Simulation summary

At the HSE06 hybrid DFT level, the (010) surface of Sc3Zn4Al2 in C2/m (6.5 Å film) (remark: doubtful: it includes the strain energy of another functional's geometry) shows a γ$_{surf}$ of 1.49 J m-2.
At the r2SCAN meta-GGA level, the neutral point defect V$_{\mathrm{La}}$ (next to 3 S and 3 Te) in rhombohedral La$_{8}$GeTe$_{4}$S$_{3}$ in R-3m (32-atom cell, chemical potentials of the pure elements) shows an E$_{form}$ of 2.22 eV.
According to HSE06 hybrid DFT, the point defect Si$_{\mathrm{Al}}$ in tetragonal Sr$_{2}$FeAlO$_{6}$ in P4/mmm (substitution level 1/4) (remark: doubtful: it includes the strain energy of another functional's geometry) has a substitutional energy of -1.38 eV.
According to HSE06 hybrid DFT, the (010) surface of monoclinic V$_{9}$W in P2$_{1}$/m (d$_{slab}$ = 4.2 Å) (remark: doubtful: it includes the strain energy of another functional's geometry) has a γ$_{surf}$ of 2.80 J m-2.